Compound & Method & Remark & Migration barrier of the S_Ir–V_Ir complex in the [1-10] direction [eV] & Migration barrier of the S_Ir–V_Ir complex in the [11-1] direction [eV] & S interstitial/interstitialcy migration energy, [1-10] direction [eV] & S interstitial/interstitialcy migration energy, [11-1] direction [eV] \\
\hline
S GB diffusion in fcc Ir (along the Σ3(112)[1-10] STGB) & PBEsol & the same calculation in r2SCAN missed its lab check & 1.65 & 1.74 & 0.63 & 3.53 \\